First-principles data

[r2SCAN-D4//ωB97X-D3(BJ)] gas-phase electron-impact dissociative ionization e + AlCl2(NC4H8) → AlCl(NC4H8)⁺ + Cl + 2e, ligand: pyrrolidino (remark: not checked against measurements): 0 K thermochemical threshold energy = 12.08 eV
[ωB97M-V//ωB97X-D3(BJ)] gas-phase dissociative ionization e⁻ + ZnEt(NCO) → ZnEt⁺ + NCO + 2 e⁻ (remark: not checked against measurements): 0 K thermochemical threshold energy = 11.53 eV
[ωB97M-V//ωB97X-D3(BJ)] gas-phase dissociative ionization e⁻ + PH2(tBu) → PH(tBu)⁺ (rearranged) + H + 2 e⁻ (remark: not checked against measurements): 0 K thermochemical threshold energy = 10.16 eV
[PBE0-D3(BJ)//ωB97X-D3(BJ)] dissociative electron ionisation of an isolated SnCl3(NH2) molecule giving neutral SnCl2(NH2), Cl⁺ and 2 outgoing electrons (remark: not checked against measurements): 0 K thermochemical threshold energy = 16.49 eV
[PBE0-D3(BJ)//ωB97X-D3(BJ)] dissociative electron attachment to gas-phase GeF3Cl yielding GeF3⁻ + Cl (remark: not checked against measurements): 0 K thermochemical threshold energy = 0.27 eV
[CCSD(T)//ωB97X-D3(BJ)] electron-induced ion-pair dissociation of gaseous CoH(CO)3 into CO⁺ and CoH(CO)2⁻ (remark: not checked against measurements; some of this molecule's thresholds have a large triples correction; spin-contaminated): 0 K thermochemical threshold energy = 14.41 eV
[PBE0-D3(BJ)//ωB97X-D3(BJ)] dissociative electron attachment to gas-phase CrO2Cl yielding CrOCl⁻ + O (remark: not checked against measurements; the double hybrid and the other functionals disagree): 0 K thermochemical threshold energy = 2.28 eV
[B2GP-PLYP-D3(BJ)//ωB97X-D3(BJ)] gas-phase electron-impact dissociative ionization e + WCl5(OH) → WCl4(OH)⁺ + Cl + 2e (remark: not checked against measurements): 0 K thermochemical threshold energy = 10.45 eV